Calculated properties

Calculations on Bi on Si's site next to a vacancy of Si in diamond cubic Si in Fd-3m (charge 0, spin 1/2, about Cs symmetry, nucleus: Si with 4 Si at 2.36 Å, 3.84 Å from the atom with the most spin, mean of 2 alike) with PBEsol on HSE06 geometries (remark: the ground state is unsure; may be spin-contaminated) yield a spin density integrated over the atom's Voronoi cell of 0.022 electrons.
Calculations on the reaction HF* → F* + H* on Ru/Si-terminated CsCl-type RuSi(110) precovered with 14.4 F per nm² (in-plane cell area 0.97 nm²) with harmonic transition-state theory on RPBE//rev-vdW-DF2 (remark: the layer has a lower arrangement that the search missed; the surface itself rearranges; counts from the reactant's rearranged layer; the search may have missed a lower arrangement of the layer; may include a further rebuilding of the surface; the layer is metastable) yield a log₁₀ of the reaction probability per gas-surface collision at 300 °C, without blocking by the layer of -17.9.
Calculations on gaseous BCpMe2 (name: (cyclopentadienyl)dimethylborane) with binary-encounter-Bethe (BEB) theory on G0W0 levels//ωB97X-D3(BJ) (remark: not checked against measurements) yield an electron ionization (EI) cross-section peak energy of 70 eV.
With ωB97M-V/SMD//B3LYP-D4 with no outer waters, we obtain for [Co(C3H4N2)2(H2O)4]3+ in water (octahedral, singlet, ligand bound by 2 ring N, protonated at ring N ×2; ligand, in any protonation state: imidazole) a Co IAO atomic charge of 1.43 e, a mean intrinsic atomic orbital charge per imidazole ligand of 0.36 e, a mean q_IAO per H₂O ligand of 0.21 e and a charge of the most positive hydrogen atom in the intrinsic atomic orbital basis of 0.455 e.
With r2SCAN, we obtain for K substituting for Hf (K_Hf) in hafnium nitride in Fm-3m, cubic a QTAIM atomic charge q(K) of 0.59 e, an atomic magnetic moment of potassium of 0 μB, a trace of the relaxation volume tensor of 6.7 Å³ and a minimum K-N distance of 2.42 angstrom.
With r²SCAN ΔSCF on r²SCAN+rVV10 geometries, we obtain for a C atom (bonded to 3 H and Al) of intact adsorbed AlMe2Cl on distorted, bare (100) slab of cubic TaN (surface concentration Γ = 0.65 nm⁻²) (remark: not checked against measurements; the thin slab distorts; the surface is metastable, as it has a lower form; the slab is probably too thin, so it may be 0.4 eV off) an initial-state part of the C 1s shift (relative to C bonded to 3 H and Al in gaseous AlMe2Cl, after adding the adsorbate-free surface's work function) of -0.45 eV.
With LAK on r²SCAN geometries, we obtain for an O atom (bonded to 2 In, 1 Ga and 1 Zn; 3.55 Å from the defect) at an O vacancy (charge +2; the missing O was bonded to 2 In, 1 Ga and 1 Zn; nearest metals In at 2.0 Å, Zn at 2.0 Å, In at 2.4 Å, Ga at 2.6 Å and Ga at 3.6 Å) in In-Ga-Zn oxide (amorphous, 2:3:1 metal atomic ratio) (remark: such values missed their lab check; a learned potential made the glass) a ¹⁷O NMR quadrupolar coupling parameter C_Q of 2.85 MHz.
Calculations on cleavage of Nb(CH3)3Cl2* into Nb(CH3)3Cl* + Cl* on a NbSi2(10-12) slab terminated by Si and pre-covered by 6.5 CH3 per nm² (in-plane cell area 1.53 nm²) with rev-vdW-DF2 (remark: this method missed its lab check on clean surfaces' barriers; the barrier may be far too high, as the path may not begin at the reactant's lowest pose; the surface itself rearranges; the layer rearranges into a higher form than its reference, and a lower one may exist; may include a further rebuilding of the surface; no saddle was found on the path) yield an E_max of the proposed path vs. gas-phase reactant of 1.23 eV.